According to DFT-r2SCAN, interstitial H in amorphous SnO2 (charge -1, as a hydroxyl whose O is bonded to Sn at 2.03 Å, Sn at 2.26 Å, with the next O 1.76 Å from H) (remark: a learned potential made the glass; this method's wavenumbers just missed their lab check) has an O-H stretching mode frequency (harmonic) of 3260 cm^-1, an O-H bond length of 0.989 Å and a QB(H) of 0.62 e.
According to DFT-r2SCAN, interstitial H in amorphous In-Si oxide (In:Si = 5:1) (charge -1, as a hydroxyl whose O is bonded to In at 2.08 Å, In at 2.12 Å, with the next O 1.89 Å from H) (remark: a learned potential made the glass; this method's wavenumbers just missed their lab check) has an O-H stretching mode frequency (harmonic) of 3535 cm^-1, an O-H bond length of 0.974 Å and a QB(H) of 0.60 e.
According to DFT-r2SCAN, hydrogen interstitial (H_i) in amorphous In-Mg oxide with In:Mg = 5:1 (charge -1, H bonded to an O whose In neighbours lie at 2.20, 2.22, 2.33 Å, next O at 1.72 Å from the H) (remark: a learned potential made the glass; this method's wavenumbers just missed their lab check) has an O-H stretching mode frequency (harmonic) of 3166 cm^-1, an O-H bond length of 0.992 Å and a QB(H) of 0.61 e.
According to DFT-r2SCAN, H interstitial in amorphous Ga-Sn-Zn-O (Ga:Sn:Zn = 1:2:4) (charge -1, H bonded to an O whose Sn neighbours lie at 2.20, 2.21, 2.47 Å, next O at 1.86 Å from the H) (remark: a learned potential made the glass; this method's wavenumbers just missed their lab check) has an O-H stretching mode frequency (harmonic) of 3558 cm^-1, an O-H bond length of 0.972 Å and a QB(H) of 0.59 e.
At the DFT-r2SCAN level, H interstitial in amorphous In-Sn-Zn-O (In:Sn:Zn = 4:1:1) (charge -1, hydroxyl O bonded to In at 2.18 and 2.19 Å, next O at 1.64 Å from H) (remark: a learned potential made the glass; this method's wavenumbers just missed their lab check) shows an O-H stretching mode frequency (harmonic) of 3064 cm^-1, an O-H bond length of 0.998 Å and a QB(H) of 0.62 e.
At the DFT-r2SCAN level, H interstitial in amorphous In-Ga-Mg-O (In:Ga:Mg = 1:1:1) (charge -1, hydroxyl O bonded to Mg at 2.02 and 2.04 Å, next O at 2.19 Å from H) (remark: a learned potential made the glass; this method's wavenumbers just missed their lab check) shows an O-H stretching mode frequency (harmonic) of 3710 cm^-1, an O-H bond length of 0.966 Å and a QB(H) of 0.57 e.
At the DFT-r2SCAN level, interstitial H in amorphous Sn-Zn oxide (Sn:Zn = 1:1) (charge +1, as a hydroxyl whose O is bonded to Zn at 1.91 Å, Zn at 1.99 Å, Zn at 2.11 Å, with the next O 1.59 Å from H) (remark: a learned potential made the glass; this method's wavenumbers just missed their lab check) shows an O-H stretching mode frequency (harmonic) of 3023 cm^-1, an O-H bond length of 0.999 Å and a QB(H) of 0.63 e.
According to DFT-r2SCAN, H interstitial in amorphous In-Sn-Zn-O (In:Sn:Zn = 1:1:1) (+1 charge state, Zn–OH–In hydroxyl, d(Zn–O) = 1.95 Å, d(In–O) = 2.12 Å, d(H···O) = 2.12 Å to the next O) (remark: a learned potential made the glass; this method's wavenumbers just missed their lab check) has an O-H stretching mode frequency (harmonic) of 3604 cm^-1, an O-H bond length of 0.972 Å and a QB(H) of 0.60 e.